* monoclinic K$_{2}$Zn$_{2}$O$_{3}$ (No. 12): r²SCAN formation energy -1.54 eV per atom